Simulation summary

Calculations on a Hf–vacancy defect pair (Hf_{La}–V_{La}) in hexagonal lanthana (charge +1, spin 1/2, about C1 symmetry, nucleus: La with 7 O at 2.27 to 2.82 Å, 2.63 Å from the atom with the most spin) with DFT-HSE06 (remark: a lower, rearranged state exists; the isotropic part lacks core polarization) yield a principal ¹³⁹La hyperfine value (smallest in size) of -8.98 MHz, a principal ¹³⁹La hyperfine value (middle in size) of -11.0 MHz and a principal ¹³⁹La hyperfine value (largest in size) of -11.9 MHz.
Calculations on Y diffusion by exchange with a vacancy in zirconium mononitride (Fm3̄m) (replacing zirconium, with a zirconium-site vacancy as its partner) with DFT-r2SCAN (remark: this method missed its lab check) yield an activation energy of diffusion at a fixed vacancy concentration of 4.35 eV.
Calculations on a vacancy of P in zinc-blende GaP (F-43m) (charge +3, atom: P with 4 Ga at 2.29 to 2.41 Å, 3.9 Å from the defect) with DFT-r2SCAN yield a Bader charge of P (ground state) of -0.78 e and a change in the Bader charge of P (from the perfect crystal) of 0.02 e.
Calculations on a Ga atom (bonded to 4 O; 3.03 Å from the defect) at interstitial H (charge -1; as a hydroxyl; nearest metals Zn at 2.5 Å, Zn at 2.5 Å, Zn at 2.6 Å, Zn at 2.6 Å and Zn at 2.9 Å) in a-Ga-Zn-O (cation ratio Ga:Zn = 1:5) with DFT-r2SCAN (remark: not checked against measurements; a learned potential made the glass; it may ionize in a larger cell; metals trap two of the electrons, and in HSE06 such forms are almost never as stable as charge +1; includes a lasting rearrangement of the glass; without the cell's charged background, about 0.2 eV higher per unit of positive charge; with the core hole its sign may differ) yield an initial-state Ga 1s binding-energy shift (relative to its element's mean in the defect-free film) of 0.21 eV and an initial-state Ga 1s binding-energy shift (relative to the same atom without the defect) of 0.18 eV.
With DLPNO-CCSD(T)/CBS//B3LYP-D4 plus ωB97M-V/SMD solvation, we obtain for acid hydrolysis of the Si–N bond in the silicon nitride cluster model Si(NH₂)₃-NH₂ by H₃O⁺ in aqueous solution (2 additional explicit H₂O, etchant at 1 mol L⁻¹, associative reaction path) (remark: this method missed its lab check) a Gibbs energy of the product complex relative to the separated reactants (25 °C) of -155.4 kJ/mol.
With r2SCAN + T-matrix and Boltzmann transport, we obtain for a H dopant on a Sb site (H_{Sb}) in aluminum antimonide (F4̄3m) (zero net charge, vacancy-interstitial-type complex with hydrogen off-center, concentration 1x10^20 cm^-3) (remark: this method missed its lab check; rough, as an atom is too loosely held to be harmonic) a mean phonon-defect scattering rate from the mass change alone (0.5 THz) of 0.062 ns⁻¹, a mean phonon-defect scattering rate from the mass change alone (1 THz) of 0.95 ns⁻¹, a mean phonon-defect scattering rate from the mass change alone (1.5 THz) of 5.3 ns⁻¹, a mean phonon-defect scattering rate from the mass change alone (2 THz) of 19 ns⁻¹ and a mean phonon-defect scattering rate from the mass change alone (3 THz) of 78 ns⁻¹.
Calculations on an ordered monolayer of the carboxylic acid C12H24O3 (R-COOH → RCOO* + H*, R = 11-hydroxyundecyl, H* on a surface anion) on pristine GaN(101̄0) with rev-vdW-DF2 (remark: not checked against measurements; a small difference, which magnifies errors) yield a reaction energy per added molecule (on going from 2.43 to 3.04 per nm², negative if favourable) of -4.6 eV and a reaction energy per added molecule (on going from 3.04 to 4.06 per nm², negative if favourable) of -3.0 eV.
With r2SCAN+rVV10, we obtain for one H2O molecule in amorphous Al2SiO5 (at one cell's bottleneck, in a ring of 5 Al, 3 Si and 8 O atoms, centred 1.45 Å from the nearest atom of the undisturbed glass, closest contact H to O 1.65 Å) (remark: not checked against measurements; a learned potential made the glass; bonds of the glass change; for the intact gas, which may also react with the glass; one of the path's saddles is unconfirmed, so the barrier may be too low; a lower path may be missing) a barrier to permeation (highest point of the easiest path through the glass, relative to the free gas) of 0.81 eV, a barrier to diffusion (highest point of the easiest path through the glass, relative to the lowest site) of 2.07 eV and a zero-point correction to the barrier to permeation of 0.12 eV.
With r2SCAN+rVV10, we obtain for In-doped polar orthorhombic ZrO₂ (Pca2₁) with In on 6.25% of cation sites and charge-compensating vacancies on 1.56% of O sites ((111) film, +2% biaxial strain, one Zr₃₀In₂O₆₃ SQS, lowest-barrier unconstrained switching path found, 32 f.u.) (remark: not checked against measurements; its saddle is one of uniform reversal) a switching barrier of 15.1 meV per formula unit.
Calculations on the aqueous cleavage of the Mo-O bond of MoO2(OH)-OMoO2OH (a cluster model of MoO3) by OH⁻ (3 further explicit waters, etchant at 1 mol/L, hydrolysis) with ωB97M-V/C-PCM//B3LYP-D4 (remark: this method missed its lab check; the metal has fewer neighbors than in many solids, so may react far more easily than its film; the metal may hold too few waters; ωB97M-V's barriers on metals are below measured ones; forms with a further bridge, which can be much lower, were left out) yield a Gibbs energy barrier at 25 °C (largest rise from the reactants or any minimum reached first) of 38.9 kJ/mol and a log10 of the Eyring rate per bond in s⁻¹ (25 °C, 1 mol/L of etchant) of 6.0.
Calculations on a surface Hf atom (bonded to 6 O, and to O of the adsorbate; 1.6 Å below the adsorbate-free surface's top heavy atom) beside the adsorbed product of the step O-Sn(NMe2)3* + H2O → O-Sn(NMe2)2(OH)* + HNMe2 (earlier: Sn(NMe2)4 binds at O-H and loses NMe2 as HNMe2) on hydroxylated monoclinic HfO2(-111), with 2.3 terminal OH and 2.3 bridging OH per nm² (coverage 0.76 per nm²) with PBEsol ΔSCF on r2SCAN+rVV10 geometries (remark: its lab check passed, but had no case like this; the product may have lower forms; less sure for a transition metal in a compound) yield a core-level Hf 4f7/2 binding-energy shift (relative to the substrate's own line) of 0.17 eV.
Calculations on the reaction H2O2* → 2 OH* on Ir(111) precovered with 2.9 CH2CHCH2 per nm² (1.03 nm² cell) with rev-vdW-DF2 yield a O-O distance in the transition state (breaking bond) of 1.63 Å, a magnitude of the transition state's imaginary frequency (rigid slab) of 319 cm-1, a net Bader charge on the adsorbate in the transition state of -0.18 e and a zero-point correction to the forward barrier of -0.04 eV.
Calculations on an O atom (in ClMoO2; bonded to Mo; accepting an H bond from O) of the adsorbed product of the step O-H* + MoO2Cl2 → O-MoO2Cl* + HCl on hydroxylated (001) surface of anatase TiO₂ with 4.7 terminal OH groups per nm² (surface coverage 0.78 nm⁻²) with HSE06 ΔSCF on r2SCAN+rVV10 geometries (remark: not checked against measurements; the real surface's full reconstruction is left out; the product may have lower forms) yield a core-level O 1s binding-energy shift (relative to O bonded to Mo in gaseous MoO2Cl2) of -1.57 eV.
With harmonic transition-state theory on r2SCAN+rVV10//rev-vdW-DF2, we obtain for H loss from adsorbed Mo(NH₃)Cl₅ to give Mo(NH₂)Cl₅* and H* on β-Mo₂N(001) with Mo/N termination (remark: the same calculation in rev-vdW-DF2 missed its lab check on barriers; may include the slab's own magnetism; the path may rise further; only an estimate, as no saddle converged) a log10 of the forward rate constant in s⁻¹ (200 °C) of 3.1, a log10 of the forward rate constant in s⁻¹ (300 °C) of 4.8, a log10 of the forward rate constant in s⁻¹ (400 °C) of 5.9 and a log10 of the backward rate constant in s⁻¹ (300 °C, per site at unit coverages) of 6.0.
With DFT (LDA), we obtain for antipolar orthorhombic (Pbca) ZrO2 with Al on 12.5% of the cation sites and compensating vacancies on 3.12% of the O sites, with the dopants filling adjacent cation planes in turn, normal to the polar phase's b axis (stress-free, Zr28Al4O62 cell) (remark: not checked against measurements) a calculated band gap (counting any defect levels) of 3.55 eV.
With optB88-vdW//rev-vdW-DF2, we obtain for the reaction Ni(EtCp)2* → Ni(cyclo[C(CHCH3)CHCHCHCH])(EtCp)* + H* on Ni/Si-terminated NiSi(111) precovered with 3.9 I per nm² (in-plane cell area 1.54 nm²) (remark: the same calculation in rev-vdW-DF2 missed its lab check on clean surfaces' barriers; the layer rearranges into a higher form than its reference, and a lower one may exist) an activation barrier from the adsorbed reactant of 0.96 eV and an energy of the transition state less that on the clean surface, both relative to the gas of 0.29 eV.
With ωB97M-V//ωB97X-D3(BJ), we obtain for SnH₂(CH₃)₂ + AlH₃ → SnH₃(CH₃) + AlH₂(CH₃) (gas-phase ligand exchange) (remark: not checked against measurements) an activation enthalpy at 298 K (from separated reactants, singlet path) of 34.4 kJ/mol.
With DFT-r2SCAN, we obtain for Cu on Zn's site at the threading edge (a-type) dislocation in zinc(II) oxide (P6₃mc) (Burgers vector 1/3⟨11-20⟩, line along [0001], glide plane (1-100), core structure: 8 ring, one defect per 10.4 Å of line) (remark: this method missed its lab check in Si) a binding energy to the dislocation (positive if they attract, charge 0) of 0.87 eV.
With DFT-PBEsol, we obtain for randomly placed interstitial B atoms in copper dialuminide (I4/mcm) (c = 11.9/100 per lattice site) (remark: the interstitials may not be on their most stable site) a typical distance from B to the nearest B of 3.44 Å, a typical distance from B to the nearest Cu of 2.18 Å, a typical distance from B to the nearest Al of 2.10 Å, a typical distance from Cu to the nearest Cu of 2.43 Å, a typical distance from Cu to the nearest Al of 2.48 Å and a typical distance from Al to the nearest Al of 2.73 Å.
Calculations on a Sc dopant on a Si site complexed with a vanadium dopant on a Si site in 4H-silicon carbide (4H polytype, charge -1, spin 1/2, on the quasi-cubic site of Si and the quasi-cubic site of Si, about C1 symmetry, nucleus: C with 2 Si at 1.82 to 1.83 Å, 1 V at 1.88 Å and 1 Sc at 2.12 Å, 1.88 Å from the atom with the most spin) with PBEsol on HSE06 geometries yield an isotropic ¹³C hyperfine coupling a of -19.0 MHz, an axial ¹³C hyperfine coupling b (A∥ = a + 2b) of -3.55 MHz and a net spin on the atom (in its Voronoi cell) of -0.017 electrons.
With PBEsol ΔSCF on r2SCAN geometries, we obtain for a vacancy–H defect pair (V_{Cd}–Hᵢ) in cubic cadmium telluride (charge +1, atom: Te with 3 Cd at 2.77 to 2.80 Å, 2.6 Å from the defect) (remark: such values missed their lab check, which had only other elements) a core-level Te 3d binding-energy shift (relative to the perfect crystal) of -0.20 eV.
Calculations on a recoiling O atom in InGaZnO4 (layered, Ga/Zn-ordered structure, axes b < a < c, bonded to 3 In and 1 Zn, 182-atom cell at 0 K, kicked along [-0.74 1 -0.52], 51° from pointing at a bonded neighbour, on a line that passes 0.7 Å from the Ga atom 3.8 Å ahead, one trajectory after a recoil of 17.2 eV) with DFT-r2SCAN (remark: not checked against measurements; may be off, as a trajectory didn't conserve energy well; may depend on the k-points and the cell's size) yield a potential energy over the perfect crystal's (at the trajectory's highest frame) of 12.39 eV.
Calculations on the cleavage of the Ge–O bond by HF in water for the Ge(OH)F₂-OSiH₃ cluster model of oxidized SiGe (3 additional explicit H₂O, etchant at 1 mol L⁻¹, associative reaction path) with ωB97M-V/SMD//B3LYP-D4 (remark: this method missed its lab check) yield an electronic energy of the fourth transition state relative to the separated reactants (Ge-O breaks) of -57.8 kJ/mol and an electronic energy of the product complex relative to the separated reactants of -73.9 kJ/mol.
With RPBE, we obtain for Ca at the symmetric Σ7 [1̄11] tilt grain boundary on the (321) plane in bcc Mo (Γ = 1/0.93 atoms/nm²) (remark: only its sign in r2SCAN was checked against measurements) a Rice-Wang change in the work of separation per solute atom (negative if embrittling) (solute at its most stable site on either fracture surface) of -2.48 eV.
With harmonic transition-state theory on r2SCAN+rVV10//rev-vdW-DF2, we obtain for the reaction Si2Cl6* → SiCl2SiCl3* + Cl* on Co/Si-terminated CoSi(100) precovered with 20.5 Co per nm² (1.17 nm² cell) (remark: the same calculation in rev-vdW-DF2 missed its lab check on clean surfaces' barriers; the energy of spin polarization is rev-vdW-DF2's; it may split as it lands; the slab's lower magnetic state isn't used; may be too fast, as any rise to the separated fragments isn't counted; further bonds break past the saddle) a log10 of the forward rate constant in s⁻¹ (200 °C) of 11.1, a log10 of the forward rate constant in s⁻¹ (300 °C) of 11.3 and a log10 of the forward rate constant in s⁻¹ (400 °C) of 11.5.
Calculations on an In atom (bonded to 5 O; 3.05 Å from the defect) at interstitial H (charge -1; as H on metal; nearest metals In at 1.9 Å, In at 2.0 Å, Zn at 2.9 Å, In at 3.1 Å and In at 3.1 Å) in amorphous In-Zn oxide (In:Zn = 2:1) with HSE06 on r2SCAN geometries (remark: such values missed their lab check, which had only other elements; a learned potential made the glass; usually not the lowest form at this charge) yield a quadrupole coupling C_Q of ¹¹⁵In of 211 MHz.
Calculations on the gas-phase reaction Hf(N(CH3)2)4 + Si(NH2)4 → Hf(N(CH3)2)3(NH2) + Si(NH2)3(N(CH3)2) (second reactant: a molecular model of an amino group; surface modeled: silicon nitride) with ωB97M-V//ωB97X-D3(BJ) (remark: not checked against measurements) yield a reaction enthalpy at 298 K of 5.4 kJ/mol, a Gibbs energy of reaction at 100 °C and 1 bar of -5.7 kJ/mol, a Gibbs energy of reaction at 200 °C and 1 bar of -9.1 kJ/mol, a Gibbs energy of reaction at 300 °C and 1 bar of -12.6 kJ/mol and a Gibbs energy of reaction at 400 °C and 1 bar of -16.2 kJ/mol.
Calculations on the aqueous cleavage of the Ti-O bond of TiF3-OTi(OH)3 (a cluster model of TiO2) by HF with H3O⁺ (3 further explicit waters, etchant at 1 mol/L, its parts already together, a path on which the metal first binds the new group) with LC-ωPBE-D3(BJ)/SMD//B3LYP-D4 (remark: this method missed its lab check; the metal has fewer neighbors than in many solids, so may react far more easily than its film; the metal may hold too few waters; ωB97M-V's barriers on metals are below measured ones; forms with a further bridge, which can be much lower, were left out) yield a Gibbs energy barrier at 25 °C (largest rise from the reactants or any minimum reached first) of 42.8 kJ/mol and a log10 of the Eyring rate per bond in s⁻¹ (25 °C, 1 mol/L of preassociated etchant) of 5.3.
With DFT-HSE06, we obtain for a Sc–Y defect pair (Sc_{Hf}–Y_{Hf}) in HZO (Pc) (polar orthorhombic phase, Hf and Zr in alternate (001) planes, charge -1, spin 1/2, about C1 symmetry, nucleus: O with 2 Zr at 2.05 to 2.17 Å and 1 Hf at 2.16 Å, 2.82 Å from the atom with the most spin) (remark: this charge is never the stable one) an isotropic ¹⁷O hyperfine coupling a of -3.50 MHz, an axial ¹⁷O hyperfine coupling b (A∥ = a + 2b) of -2.55 MHz, a quadrupole coupling eQVzz/h of ¹⁷O of 1.96 MHz, a field-gradient asymmetry η of 0.73, a net spin on the atom (in its Voronoi cell) of 0.013 electrons and a net s spin on the atom (in its PAW sphere) of 0.001 electrons.
Calculations on a recoiling F atom in aluminium fluoride (α-AlF₃ structure, PKA bonded to 2 Al, 176-atom cell, T = 0 K, PKA direction [-0.74 -0.26 1 0.58], 97° off the closest bond direction, path passing 0.1 Å from the F atom 2.9 Å downstream, one run with E_PKA = 24.8 eV) with r2SCAN molecular dynamics yield a distance of the struck atom from its site (at 30.03 fs) of 1.95 Å, a distance of the struck atom from its site (at 44.87 fs) of 1.97 Å, a distance of the struck atom from its site (at 68.73 fs) of 2.54 Å, a distance of the struck atom from its site (at 102.62 fs) of 3.27 Å, a distance of the struck atom from its site (at 152.5 fs) of 2.95 Å and a distance of the struck atom from its site (at 229.64 fs) of 2.95 Å.
Calculations on a Si dangling bond (backed by two Si and one Ge, a model of the Pb1 centre) near the interface of SiO₂ layer on Si₀.₇₅Ge₀.₂₅(001) strained to match silicon in-plane (1.0 Å into the Si0.75Ge0.25 from interface 1, total charge +1, reaction: Si-F → bare Si + F in a nearby bond) with DFT-r2SCAN (remark: one path at one site in one model; the bonds that change differ from those named; the products have a lower arrangement; not checked against measurements) yield a reverse barrier of 0.08 eV.
Calculations on gaseous Ge(NH2)3 (name: triamidogermanium) with binary-encounter-Bethe (BEB) theory on G0W0 levels//ωB97X-D3(BJ) (remark: not checked against measurements) yield a total electron-impact ionization cross section at 50 eV of 11.9 Å², a total electron-impact ionization cross section at 70 eV of 12.4 Å², a total electron-impact ionization cross section at 100 eV of 12.0 Å², a total electron-impact ionization cross section at 200 eV of 9.42 Å², a total electron-impact ionization cross section at 500 eV of 5.49 Å² and a total electron-impact ionization cross section at 1000 eV of 3.31 Å².